Calculated properties

With DD-PBE0 on HSE06 geometries, we obtain for Be on Si's site next to Ga on Si's site in 4H-SiC [P63mc] (4H polytype, charge 0, spin 1/2, on the hexagonal site of Si and the hexagonal site of Si, about C1 symmetry) (remark: not fully relaxed; probably depends on the cell's size) an integrated spin density summed over all Be sites of 0.03 electrons, an integrated spin density summed over all C sites of 0.93 electrons, an integrated spin density summed over all Ga sites of 0.00 electrons and an integrated spin density summed over all Si sites of 0.04 electrons.